{"formula": "H-terminated Si(100)-(2×1) (one H per dimer atom)", "case": "Xe atom (no bond to the surface) of reacted XeF2 (split into Xe (with no bond to the surface) and 2 × F (on Si)), adsorbate coverage of 0.85 per nm²", "xc": "r2SCAN ΔSCF on r2SCAN+rVV10 geometries", "remark": "its lab check passed, but had no case like this; other products may be lower", "binding energy Eb of the xenon 3d5/2 level with respect to the vacuum level of the surface without adsorbates (calibrated to one measured line) [eV]": 675.15}
{"formula": "amorphous In-Ga-Zn-O (In:Ga:Zn = 1:1:2)", "case": "Zn atom (bonded to 5 O; to 4 O without the defect; 2.05 Å from the defect) at an O vacancy (charge +2; the missing O was bonded to 1 In and 3 Zn; nearest metals Zn at 2.0 Å, Zn at 2.0 Å, Zn at 2.3 Å, In at 2.4 Å and In at 3.3 Å)", "xc": "r²SCAN", "remark": "such values missed their lab check; a learned potential made the glass; includes a lasting rearrangement of the glass; the sign means little, as η is near 1", "⁶⁷Zn quadrupole coupling constant (C_Q) [MHz]": -14.5, "electric field gradient asymmetry parameter": 0.99}
{"formula": "cleavage of adsorbed CH3CHCHC into adsorbed CH2CHCHC and one H adatom on the Si-terminated (021) face of TiSi2 in the C49 structure (lattice constants ordered a < c < b)", "xc": "optB88-vdW//rev-vdW-DF2", "remark": "the same calculation in rev-vdW-DF2 missed its lab check", "Ea from the adsorbed reactant [eV]": 1.49}
{"formula": "dissociative (e,2e) reaction of gas-phase ZnH leading to H⁺ and atomic Zn", "xc": "CCSD(T)//ωB97X-D3(BJ)", "remark": "not checked against measurements", "minimum energy thermochemically required for the reaction at 0 K [eV]": 14.44}
{"formula": "Al(acetylacetonato)(CH3)2 on a (0001)-oriented Co substrate", "case": "acac: acetylacetonate", "xc": "rev-vdW-DF2", "shortest adsorbate-to-substrate C–Co bond distance [Å]": 2.00, "shortest adsorbate-to-substrate O–Co bond distance [Å]": 2.06, "intra-adsorbate Al–C bond length [Å]": 1.97, "max. C-C bond length (adsorbate) [Å]": 1.51, "d_max(Al-O) within the adsorbate [Å]": 1.86, "d_max(C-O) within the adsorbate [Å]": 1.41}
{"formula": "dimolybdenum carbide (Mo2C)", "sg": "Pbcn", "case": "Co_C defect", "xc": "PBEsol on r2SCAN geometries", "remark": "not checked against measurements", "defect formation energy of dissolved Co, carbon chemical potential from diamond, Co from its bulk [eV]": 4.01}
{"formula": "LiSr2Ge3", "sg": "Pnnm", "case": "r2SCAN structure, axes c < a < b", "xc": "r2SCAN + spin-orbit coupling", "ballistic-limit conductance per cross-sectional area, current crossing the (111) plane [×10¹⁵ S/m²]": 0.234}
{"formula": "model 2 of the a-SiO2/a-InGaZnO4 interface with a nearby O vacancy and added H", "case": "d_int = 3.2 Å (in a-InGaZnO4, from interface #1)", "xc": "TASK", "remark": "one site in one model; one charge is only metastable; the glass itself may hold the carrier; the passivant doesn't stay bonded at the defect; includes a wider rearrangement of the stack; an unsure charge correction; the same calculation in HSE06 missed its lab check", "+3/+2 CTL referenced to the VBM of amorphous InGaZnO4 [eV]": 3.29}
{"formula": "5-layer stack of WSe2 in AbA BcB CbC BaB AbA stacking", "case": "stacking sequence read from the bottom up, capital letters denote anions", "xc": "r2SCAN+rVV10", "remark": "not checked against measurements", "interlayer binding energy per interface [meV/Å^2]": 22.21, "potential step (top vacuum minus bottom vacuum) [mV]": -96.3, "P_2D (out of plane, positive upward) [pC/m]": -0.853}
{"formula": "gas-phase abstraction Ru(CH2CHCHCH2)(PhEt) + OH → Ru(cyclo[C(CH2CH2)CHCHCHCHCH])(CH2CHCHCH2) + H2O", "case": "PhEt: ethylbenzene", "xc": "transition-state theory with Eckart tunneling on r2SCAN-D4//ωB97X-D3(BJ)", "remark": "not checked against measurements; overstated, as the saddle lies below the reactants", "log10 k_HPL at 100 °C (k in cm³/molecule/s)": -9.5, "log10 k_HPL at 200 °C (k in cm³/molecule/s)": -10.1, "log10 k_HPL at 300 °C (k in cm³/molecule/s)": -10.6, "log10 k_HPL at 400 °C (k in cm³/molecule/s)": -11.0}
{"formula": "bare (010) surface of NiSi (space group Pnma, b < a and b < c)", "case": "Mo atom (in F5Mo; bonded to 5 F, and to Si and Ni of the surface) of reacted MoF6 (split into F4Mo (on Ni and Si) and 2 × F (on Si)), adsorbate coverage of 0.89 per nm²", "xc": "r2SCAN ΔSCF on r2SCAN+rVV10 geometries", "remark": "its lab check passed, but had no case like this; the thin slab distorts; the surface is metastable, as it has a lower form; its calibration, in a metal, may not carry over; other products may be lower; less sure for a transition metal in a compound", "Fermi-referenced Mo 3d5/2 XPS binding energy calibrated to a single measured peak [eV]": 229.31}
{"formula": "vacuum-separated HfO2 (001) slab containing 6 cation layers and constructed from the monoclinic structure (space group P21/c)", "case": "under -3% biaxial strain, clean surfaces", "xc": "r2SCAN+rVV10", "remark": "not checked against measurements", "mean Bader charge of the cations in cation layer 1, counted inward from the surface and averaged over the two faces [e]": 2.58, "mean Bader charge of the cations in cation layer 2, counted inward from the surface and averaged over the two faces [e]": 2.64, "mean Bader charge of the cations in cation layer 3, counted inward from the surface and averaged over the two faces [e]": 2.64}
{"formula": "reaction ZnBrI(g) + e⁻ → ZnBr⁺(g) + I(g) + 2e⁻", "xc": "ωB97M-V//ωB97X-D3(BJ)", "remark": "not checked against measurements", "minimum energy thermochemically required for the reaction at 0 K [eV]": 11.81}
{"formula": "Cl2/Cu(111), clean surface", "case": "coverage 1.14 per nm², reacted: split into 2 × Cl (on Cu), 1 Cl-Cl bond opened", "xc": "r2SCAN+rVV10", "shortest Cl(adsorbate)-Cu(surface) bond length [Å]": 2.35}
{"formula": "dried amorphous SiO2, with strained, exposed Si and 1.4 free OH per nm²", "case": "reaction O-H* + HfCl4 → O-HfCl3* + HCl (first ligand exchange), cell cross-section 1.45 nm² parallel to the surface", "xc": "r2SCAN+rVV10", "remark": "one patch of a glass that a learned potential made", "d(Hf-O) of the new bond, product [Å]": 1.90}
{"formula": "SiCl3N(CH3)2* → SiCl2N(CH3)2* + Cl* on the Si-terminated (10-11) surface of hexagonal MoSi2", "xc": "rev-vdW-DF2", "remark": "this method missed its lab check; the saddle is mainly another motion than the bond's breaking", "Ea from the adsorbed reactant [eV]": 0.67, "ETS − E(gas-phase reactant) [eV]": 0.01}
{"formula": "low-density amorphous InGaZnO4 (5.53 g/cm³)", "case": "O atom (bonded to 1 In and 3 Zn; 2.46 Å from the defect) at an O vacancy holding one H (charge +1; as H on metal; the missing O was bonded to 1 Ga and 2 Zn; nearest metals Ga at 1.7 Å, Zn at 1.8 Å, Zn at 2.4 Å, Zn at 3.3 Å and Zn at 3.4 Å)", "xc": "r²SCAN", "remark": "such values missed their lab check; a learned potential made the glass", "C_Q(¹⁷O) [MHz]": -3.33, "electric field gradient asymmetry parameter": 0.60}
{"formula": "gaseous TaH5", "case": "name: tantalum pentahydride", "xc": "CCSD(T)//ωB97X-D3(BJ)", "remark": "not checked against measurements", "vertical ionisation energy (VIE) [eV]": 11.06, "adiabatic ionization potential with rearrangement of the cation [eV]": 8.51, "electron affinity at the fixed neutral geometry [eV]": 1.14, "adiabatic electron affinity [eV]": 1.37, "vertical detachment energy of the anion [eV]": 1.59}
{"formula": "TiC(100)-supported Ta_5 cluster (bare support)", "case": "lowest-energy flat-lying configuration", "xc": "r2SCAN+rVV10", "minimum Ta–Ta distance within the cluster [Å]": 2.49, "d_min to surface C [Å]": 1.99, "net atomic charge summed over the cluster, Bader method [e]": 2.18, "net spin magnetisation of the cluster by Hirshfeld partitioning [μB]": 1.3, "E_adh (vs. isolated cluster at its as-adsorbed geometry, positive if bound) [eV]": 17.24}
{"formula": "m-ZrO2(-111)-supported Ru_3 cluster (bare support)", "case": "lowest-energy isomer identified, without surface reaction", "xc": "r2SCAN+rVV10", "remark": "this method missed its lab check; its magnetic state differs between methods", "E/atom above the bulk metal [eV]": 2.95, "average binding energy per atom of the supported cluster, free-atom reference (positive = bound) [eV]": 3.72}
{"formula": "a Si vacancy near the interface of SiO2 on the polar faces of 4H-SiC", "case": "0.7 Å into the 4H-SiC from interface 1, the Si face, (0001), of 4H-SiC against SiO2, at a site bonded to 3 C + 1 O", "xc": "TASK", "remark": "one site in one model; shallow levels aren't counted; the defect moves or rebonds away from this site; includes a wider rearrangement of the stack", "thermodynamically stable charge state with EF at the 4H-SiC valence band maximum [e]": 2, "thermodynamically stable charge state with the Fermi level at the 4H-SiC CBM [e]": -3}
{"formula": "H-covered Si(110) surface, apart from the reacting sites", "case": "reaction AsH3(g) → AsH2* + H* (dissociative adsorption; AsH2 goes to the Si atom and H to the Ge atom) at two bonded surface atoms (bare Si and bare Ge), cell cross-section 1.25 nm² parallel to the surface", "xc": "transition-state theory on HSE06-D3(BJ)//r2SCAN+rVV10 with a CCSD(T) cluster correction", "remark": "r2SCAN+rVV10 missed its lab check on barriers", "log10 of the rate constant in s⁻¹ from the adsorbed state at 800 °C": 9.6, "log10 of the rate constant in s⁻¹ from the adsorbed state at 1000 °C": 10.1}
{"formula": "amorphous In-Ga-Zn-O (In:Ga:Zn = 4:1:1)", "case": "In atom (bonded to 6 O at 2.11 to 2.40 Å), melt-quench model no. 3, without defects", "xc": "r²SCAN", "remark": "such values missed their lab check, which had only other elements; a learned potential made the glass", "¹¹⁵In NQCC (C_Q) [MHz]": 81, "electric field gradient asymmetry parameter": 0.79}
{"formula": "gaseous FNO2⁺", "case": "doublet, in loosely held pieces, cation of: nitryl fluoride", "xc": "ωB97X-D3(BJ)", "harmonic normal-mode frequency no. 1 of 6 counted from the lowest [1/cm]": 82, "harmonic normal-mode frequency no. 2 of 6 counted from the lowest [1/cm]": 115, "harmonic normal-mode frequency no. 3 of 6 counted from the lowest [1/cm]": 659, "harmonic normal-mode frequency no. 4 of 6 counted from the lowest [1/cm]": 671, "harmonic normal-mode frequency no. 5 of 6 counted from the lowest [1/cm]": 1502, "harmonic normal-mode frequency no. 6 of 6 counted from the lowest [1/cm]": 2506}
{"formula": "*CCHCHCHO + *O → *CCHCHCO + *OH on W(110)", "xc": "harmonic transition-state theory on rev-vdW-DF2", "remark": "this method missed its lab check on barriers", "200 °C forward rate constant per site at unit coverages, log10(k/s⁻¹)": -2.6, "300 °C forward rate constant per site at unit coverages, log10(k/s⁻¹)": 0.1, "400 °C forward rate constant per site at unit coverages, log10(k/s⁻¹)": 2.1, "log10 of the reverse rate constant in s⁻¹ at 300 °C, per site at unit coverages": 5.5}
{"formula": "TaC", "sg": "Fm-3m", "case": "Au on Ta's site", "xc": "r²SCAN", "net Bader charge of gold [e]": 0.26, "atomic magnetic moment of gold [μB]": 0.0, "trace of the relaxation volume tensor [Å^3]": 4.7, "minimum Au-C distance [Å]": 2.21}
{"formula": "bare (0001)-oriented β-Si3N4 surface", "case": "surface Si atom (bonded to 3 N, and to Cl of the adsorbate; 0.2 Å below the adsorbate-free surface's top heavy atom) beside reacted SiCl4 (split into Cl3Si (on N and Si) and Cl (on Si)), adsorbate coverage of 0.67 per nm²", "xc": "r2SCAN ΔSCF on r2SCAN+rVV10 geometries", "remark": "its lab check passed, but had no case like this; the surface is metastable, as it has a lower form; other products may be lower", "binding energy Eb of the silicon 2p3/2 level with respect to the vacuum level of the surface without adsorbates (calibrated to one measured line) [eV]": 108.01, "binding energy offset of the silicon 2p3/2 photoemission peak from the substrate's own peak [eV]": 1.20, "initial-state component of the Si 2p3/2 binding energy shift with respect to the substrate line [eV]": 1.19, "final-state contribution to the Si 2p3/2 core-level shift relative to the substrate peak [eV]": 0.01}
{"formula": "a (110) superlattice of rutile TiO2 and SiO2", "case": "2 and 1 cation planes in turn, stress-free, space group Cmmm, the ideal rutile cell's axes a ≤ b", "xc": "LDA", "remark": "the same calculation in r2SCAN+rVV10 missed its lab check; functionals give different space groups; undoped rutile TiO2 comes out much too soft", "frequency of the a-polarised soft phonon [1/cm]": 179, "soft-mode frequency along the b axis [1/cm]": 179, "c-axis soft-mode frequency [1/cm]": 72, "Δε_soft/ε_ion along a": 0.43, "Δε_soft/ε_ion along b": 0.43, "c-axis soft-mode contribution normalized to the c-axis ionic dielectric constant": 0.77}
{"formula": "germanium (Ge)", "case": "Hf_Ge defect, neutral, Hf relaxed off-center, resembling a vacancy-interstitial pair", "xc": "r²SCAN", "remark": "rough, as its electronic state depends on the k-points", "6th shortest Hf···Ge contact distance among Ge atoms adjacent to Hf or to its initial position [Å]": 2.70, "Hf–Ge stretching force constant for the 6th nearest Ge among the neighbors of Hf and of its initial site [eV/Å²]": 5.0, "7th shortest Hf···Ge contact distance among Ge atoms adjacent to Hf or to its initial position [Å]": 3.04, "Hf–Ge stretching force constant for the 7th nearest Ge among the neighbors of Hf and of its initial site [eV/Å²]": 1.7, "interatomic distance between Hf and the 8th through 9th closest of the germanium atoms adjacent to it or to its unrelaxed position [Å]": 3.06, "radial force constant for the 8th to 9th shortest Hf–Ge contacts (counting Ge atoms neighbouring Hf or its unrelaxed site) [eV/Å²]": 1.6}
{"formula": "Si/Ti-terminated Ti5Si3(0001) with one Ti atom 1.1 Å below the surface replaced by F", "case": "structural relaxation displaces fluorine from the site", "xc": "rev-vdW-DF2", "remark": "this method missed its lab check on pure metals; a whole plane shifted sideways, so it may depend on the slab's size; metastable, as the impurity lies over 1 eV lower away from the site", "substitution energy of F for Ti (F referenced to gas-phase HF minus ½ H2, Ti to solid Ti) [eV]": 1.25, "segregation energy relative to the equivalent site 3.8 Å below the surface (negative if this site is favored) [eV]": -2.16}
{"formula": "wurtzite AlN", "sg": "P63mc", "case": "Sb on Al's site, charge -2, no free-carrier scattering, 1e20 defects/cm³, averaged over directions", "xc": "PBEsol (partly with r2SCAN force constants) + T-matrix and Boltzmann transport", "remark": "the same calculation in r2SCAN missed its lab check on dopants that give free carriers; the defect's scattering is probably a little low; from a small supercell, whose images affect the defect strongly", "LTC at room temperature with the defect modelled solely by changes in interatomic force constants [W/(m K)]": 98.3}
{"formula": "a-TiO2 (4.1 OH/nm²)", "case": "bis(ethylcyclopentadienyl)ruthenium adsorbed on a full inhibitor layer of 3-hexyne (bound by hexyne + H* → C6H11*; 2.7 per nm²), cell footprint 1.46 nm²", "xc": "transition-state theory on r2SCAN+rVV10", "remark": "not checked against measurements; one patch of a glass that a learned potential made; with estimated vibrations", "Arrhenius desorption activation energy of the intact molecule at 250 °C [eV]": 0.57, "log10 of the frequency factor for molecular desorption in s⁻¹ at 250 °C": 18.2, "log10 of the molecular desorption rate constant in s⁻¹ at 150 °C": 11.4, "log10 of the molecular desorption rate constant in s⁻¹ at 250 °C": 12.7}